crystal & space group & case & functional & result \\
\hline
rhombohedral Al$_{2}$In$_{2}$Sc$_{3}$N$_{7}$ & No. 166 & +2% biaxial strain in (0001), no Poisson relaxation & DFT (PBEsol) & E$_{strain}$ 13.73 meV/atom; avg. in-plane stress (+ = tension) 9.809 GPa \\
tetragonal AlKSe$_{2}$ & No. 140 & - & DFT (PBEsol) & calculated energy band gap 2.85 eV \\